First-principles data

1. CaBaLi$_{2}$As$_{2}$ in P$\bar{3}$m1: DFT-LDA C13 27.19 GPa, C33 76.31 GPa, C44 38.42 GPa, ν$_{H}$ 0.196, isotropic aggregate V$_{P}$ 4.728 km s⁻¹, transverse sound velocity v$_{t}$ of the polycrystalline aggregate 2.906 km s⁻¹
2. ZnMgSr$_{2}$ in P4/mmm: DFT (PBEsol) C13 19.37 GPa, C33 29.76 GPa, C44 22.41 GPa, ν$_{H}$ 0.247, isotropic aggregate V$_{P}$ 3.520 km s⁻¹, transverse sound velocity v$_{t}$ of the polycrystalline aggregate 2.041 km s⁻¹
3. AlInSc$_{3}$N$_{5}$ in R3m: DFT (PBEsol) C13 101.7 GPa, C33 426.6 GPa, C44 114.6 GPa, ν$_{H}$ 0.245, isotropic aggregate V$_{P}$ 8.556 km s⁻¹, transverse sound velocity v$_{t}$ of the polycrystalline aggregate 4.973 km s⁻¹
4. K2PbGeBr6 in R3: DFT (PBEsol) C13 18.75 GPa, C33 23.34 GPa, C44 10.71 GPa, ν$_{H}$ 0.356, isotropic aggregate V$_{P}$ 2.809 km s⁻¹, transverse sound velocity v$_{t}$ of the polycrystalline aggregate 1.327 km s⁻¹
5. Al$_{4}$PAs$_{3}$ in R3m: DFT (PBEsol) C13 40.09 GPa, C33 146.9 GPa, C44 36.01 GPa, ν$_{H}$ 0.271, H$_{V}$ (empirical estimate) 6.181 GPa, isotropic aggregate V$_{P}$ 6.201 km s⁻¹
6. Ca$_{3}$SrS$_{4}$ in P4/mmm: DFT (PBEsol) C13 21.67 GPa, C33 134.6 GPa, C44 31.22 GPa, ν$_{H}$ 0.227, isotropic aggregate V$_{P}$ 6.132 km s⁻¹, transverse sound velocity v$_{t}$ of the polycrystalline aggregate 3.646 km s⁻¹
7. CdTiMg$_{2}$ in P4/mmm: hybrid DFT (HSE06) (remark: not the ground state) C13 35.92 GPa, C33 87.36 GPa, C44 47.30 GPa, largest on-site spin moment 1.704 μB, ν$_{H}$ 0.222
8. Ba$_{2}$SeH$_{2}$ in I4/mmm: DFT (PBEsol) C13 22.64 GPa, C33 62.19 GPa, C44 14.93 GPa, ν$_{H}$ 0.290, isotropic aggregate V$_{P}$ 3.517 km s⁻¹, transverse sound velocity v$_{t}$ of the polycrystalline aggregate 1.911 km s⁻¹
9. BaCuSn2 in R-3m: DFT (PBEsol) C13 34.97 GPa, C33 65.96 GPa, C44 38.62 GPa, intraband plasma frequency ω$_{p}$ (isotropic average) 4.018 eV, free-carrier plasma energy in the ab plane 4.308 eV, bare c-axis plasma frequency ω$_{p}$,c 3.363 eV
10. VNO$_{5}$ in P4/nmm: PBEsol+U+D3(BJ)-ATM C13 24.88 GPa, C33 53.09 GPa, C44 19.71 GPa, ν$_{H}$ 0.270
11. Ru$_{2}$TiY in P4/mmm: DFT (PBEsol) C13 109.6 GPa, C33 270.4 GPa, C44 53.56 GPa, intraband plasma frequency ω$_{p}$ (isotropic average) 5.630 eV, free-carrier plasma energy in the ab plane 5.761 eV, bare c-axis plasma frequency ω$_{p}$,c 5.358 eV
12. LaNaTe$_{2}$ in R$\bar{3}$m: DFT (PBEsol) C13 18.94 GPa, C33 35.67 GPa, C44 15.91 GPa, ν$_{H}$ 0.265, isotropic aggregate V$_{P}$ 3.116 km s⁻¹, transverse sound velocity v$_{t}$ of the polycrystalline aggregate 1.761 km s⁻¹
13. Be2CuInTe4 in I-42m: DFT (PBEsol) C13 42.99 GPa, C33 81.53 GPa, C44 36.66 GPa, ν$_{H}$ 0.285, isotropic aggregate V$_{P}$ 4.030 km s⁻¹, transverse sound velocity v$_{t}$ of the polycrystalline aggregate 2.211 km s⁻¹
14. Bi2S2Se in R-3m: HSE06+D3(BJ) C13 25.58 GPa, C33 49.14 GPa, C44 28.61 GPa, ν$_{H}$ 0.245
15. Sr$_{2}$SI$_{2}$ in R$\bar{3}$m: rVV10 C13 13.06 GPa, C33 31.85 GPa, C44 9.50 GPa, ν$_{H}$ 0.272
16. SbInSe$_{3}$ in R3c: DFT (PBEsol) C13 30.95 GPa, C33 56.05 GPa, C44 8.18 GPa, ν$_{H}$ 0.421, isotropic aggregate V$_{P}$ 3.016 km s⁻¹, transverse sound velocity v$_{t}$ of the polycrystalline aggregate 1.115 km s⁻¹